Calculated properties

Cu₃Si₅Sr₂ (Ibam)
functional: r²SCAN
D(EF): 0.22 per eV per atom